Computed values

## V<sub>6</sub>Fe<sub>7</sub> (No. 166)
DFT (r2SCAN) results
shear modulus G: 89 GPa
Young modulus: 224 GPa

## SrZnPF (No. 129)
DFT (r2SCAN) results
total magnetic moment per atom: 0.00 μ_B/atom

## KCuZrS<sub>3</sub> (No. 63)
r2SCAN+rVV10 results
formation energy: -1.50 eV per atom

## MgSb<sub>2</sub>O<sub>6</sub> (magnesium antimonate) (No. 162)
r2SCAN, averaged at 300 K, over all directions results
avg. m<sub>h</sub>*: 3.81 m_0

## Nb<sub>5</sub>S<sub>4</sub> (No. 87)
DFT (r2SCAN) results
formation energy: -1.02 eV per atom

## Cu<sub>2</sub>CdSiTe<sub>2</sub>Se<sub>2</sub> (No. 42)
r2SCAN+rVV10 results
mean atomic volume: 24.8 Å^3/atom

## K2S3 (Cmc21)
Boltzmann equation in the hybrid HSE06 results
off-diagonal fraction κ<sub>OD</sub>/κ<sub>L</sub> at 300 K from phonon Boltzmann transport at the HSE06 level: 27.67 %
HSE06 Boltzmann-transport lattice thermal conductivity anisotropy (highest/lowest direction) at 300 K: 1.24
HSE06-BTE phonon thermal conductivity at 300 K, minimised over all directions: 0.59 W m-1 K-1
mean frequency-normalised phonon linewidth at 300 K from HSE06 Boltzmann transport: 6.70 %
Tr(κ<sub>ph</sub>)/3 at 300 K at the HSE06 level: 0.674 W m-1 K-1

## TiGe2O6 (C2/c)
Boltzmann equation in r2SCAN results
proportion of κ<sub>L</sub> due to wave-like phonon tunnelling at 300 K (Boltzmann equation, r2SCAN): 13.75 %
r2SCAN Boltzmann-transport lattice thermal conductivity anisotropy (highest/lowest direction) at 300 K: 1.96
lowest directional κ<sub>L</sub> at 300 K (r2SCAN): 2.48 W m-1 K-1
average phonon broadening relative to mode frequency at 300 K from the BTE with the r2SCAN functional: 2.74 %
orientation-averaged phonon thermal conductivity at 300 K from r²SCAN Boltzmann transport calculations: 3.36 W m-1 K-1